DFT results

PBEsol gives Sc diffusion along the coincident-site Rh(111)/Al2O3(0001) heterointerface (Al-terminated α-Al2O3) (surface cell ratio 3:1, misorientation 30°, ε1 = -2.2% and ε2 = -2.2% in Al2O3) (remark: the same calculation in r2SCAN missed its lab check; an idealized interface; the cell's two interfaces act on each other across the thin layer) a relative energy of substitutional Sc, referenced to the most stable Sc state there of 0.00 eV and a ΔE(Sc_Rh–V_Rh) vs. the lowest-energy Sc configuration there of 0.61 eV.